First-principles data

Within r²SCAN+rVV10, a gain peak (mostly the O-H stretch of OH bonded to Hf and O) in the infrared difference spectrum (after less before, reacting groups only, field normal to the surface, 20 cm-1 line width) of the step O-HfCl3* + H2O2 → O-HfCl2(OOH)* + HCl (earlier: HfCl4 binds at O-H and loses Cl as HCl) on low-cristobalite SiO2(101) (single-silanol coverage: 4.9 nm⁻²) (slab model with a cell area of 1.6 nm²) (remark: such values missed their lab check in r2SCAN+rVV10; the product may have lower forms) is found to have a vibrational frequency in the harmonic approximation of 3651 1/cm. The band of the skeletal bend at C bonded to Ni, O and Ru (mixed with the skeletal bend at Ni bonded to three C and three Ru; skeletal bend at Ru bonded to C, Ni and 9 Ru; the higher in wavenumber of 2 such; 2 modes per cell) at the reacting site after the step Ni(CO)4 → Ni(CO)3* + CO* on clean Ru(0001) (slab model with a cell area of 1.0 nm²) was studied in r²SCAN+rVV10 (remark: such values missed their lab check in r2SCAN+rVV10; the product may have lower forms), where its intensity-weighted band center in the harmonic approximation equals 423 1/cm.